Task: estimate the r2SCAN result for Hf₄CoAg [P4/mmm].
Answer: Wulff shape elongation 1, degree of flatness of the equilibrium particle shape 1.33, largest {hkl} Wulff area fraction 37.2 %, surface energy weighted by Wulff facet area fractions 1.85 J/m2 and formation energy E_f of 5 nm NPs 0.117 eV per atom